We ran PBE on monoclinic Pt<sub>7</sub>NiGe<sub>4</sub>Si<sub>4</sub> (Pm) (biaxial ε<sub>∥</sub> = +0.5%, (001) plane) and found that its longest Ge–X distance (X = first-shell neighbor) is 2.995 angstrom and its out-of-plane strain ε<sub>⊥</sub> for the (001) orientation is -0.532 %. When orthorhombic ordered Ta<sub>5</sub>Ge<sub>2.5</sub>Si<sub>0.5</sub> (Fmm2) (biaxial ε<sub>∥</sub> = +1.2%, (001) plane) is calculated with PBEsol, the longest Ge–X distance (X = first-shell neighbor) is 3.020 angstrom and the out-of-plane strain ε<sub>⊥</sub> for the (001) orientation is -0.888 %. When orthorhombic ordered Ge<sub>0.3</sub>Si<sub>0.7</sub> (Imm2) is calculated with r²SCAN, the longest Ge–X distance (X = first-shell neighbor) is 2.406 angstrom. When monoclinic HfMn<sub>3</sub>Fe<sub>3</sub>Ge<sub>6</sub> (P2) (under uniaxial strain of +1% in the [100] direction) is calculated with PBEsol, the longest Ge–X distance (X = first-shell neighbor) is 2.719 angstrom and the mean ε<sub>trans</sub> is -0.218 %. We ran PBEsol on monoclinic In<sub>2</sub>Ge<sub>2</sub>O<sub>7</sub> (biaxial ε<sub>∥</sub> = +3%, (001) plane) and found that its longest Ge–X distance (X = first-shell neighbor) is 1.769 angstrom and its out-of-plane strain ε<sub>⊥</sub> for the (001) orientation is -3.253 %. When monoclinic ordered MgSn<sub>0.5</sub>Ge<sub>0.5</sub>O<sub>2</sub> (Cm) (under uniaxial strain of -3% in the [100] direction) is calculated with rev-vdW-DF2, the longest Ge–X distance (X = first-shell neighbor) is 2.279 angstrom and the mean ε<sub>trans</sub> is 0.929 %. When monoclinic ordered PdGe<sub>0.5</sub>Si<sub>0.5</sub> (P2<sub>1</sub>/m) (biaxial ε<sub>∥</sub> = +1.5%, (010) plane) is calculated with PBEsol, the longest Ge–X distance (X = first-shell neighbor) is 2.852 angstrom and the out-of-plane strain ε<sub>⊥</sub> for the (010) orientation is -2.581 %. We ran PBE on PtNi3Ge4 (Pm) (+1.5% biaxial strain in the (001) plane) and found that its longest Ge–X distance (X = first-shell neighbor) is 2.915 angstrom and its out-of-plane strain ε<sub>⊥</sub> for the (001) orientation is -1.695 %. We ran PBE on orthorhombic ordered TiGe<sub>0.5</sub>Si<sub>1.5</sub> (C222) (under uniaxial strain of +1.2% in the [001] direction) and found that its longest Ge–X distance (X = first-shell neighbor) is 2.865 angstrom and its mean ε<sub>trans</sub> is -0.087 %. When Y2Al2GeSi (Amm2) (at 16 GPa) is calculated with PBEsol, the longest Ge–X distance (X = first-shell neighbor) is 2.903 angstrom and the change in cell volume is -12.39 %. When orthorhombic GeSi<sub>2</sub>O<sub>6</sub> (C222) is calculated with PBEsol, the longest Ge–X distance (X = first-shell neighbor) is 1.731 angstrom. We ran PBEsol on Ru2GeSi (P21) (-2% biaxial strain in the (001) plane) and found that its longest Ge–X distance (X = first-shell neighbor) is 3.015 angstrom and its out-of-plane strain ε<sub>⊥</sub> for the (001) orientation is 2.492 %. We ran rev-vdW-DF2 on orthorhombic ordered Sn<sub>0.5</sub>Ge<sub>0.5</sub>S<sub>0.5</sub>Se<sub>0.5</sub> (Pmc2<sub>1</sub>) (biaxial ε<sub>∥</sub> = +1%, (001) plane) and found that its longest Ge–X distance (X = first-shell neighbor) is 2.581 angstrom and its out-of-plane strain ε<sub>⊥</sub> for the (001) orientation is -0.542 %. When monoclinic ordered Cs<sub>0.5</sub>Rb<sub>0.5</sub>GeCl<sub>3</sub> (Pm) (under uniaxial strain of -0.8% in the [100] direction) is calculated with PBEsol, the longest Ge–X distance (X = first-shell neighbor) is 2.339 angstrom and the mean ε<sub>trans</sub> is 0.271 %. When Ge4SSe3 (P21) (+2.4% uniaxial strain along [010]) is calculated with rev-vdW-DF2, the longest Ge–X distance (X = first-shell neighbor) is 2.610 angstrom and the mean ε<sub>trans</sub> is -0.624 %. We ran PBE on monoclinic W<sub>2</sub>MoGeSi<sub>5</sub> (Cm) (under uniaxial strain of -3% in the [001] direction) and found that its longest Ge–X distance (X = first-shell neighbor) is 2.669 angstrom and its mean ε<sub>trans</sub> is 0.637 %.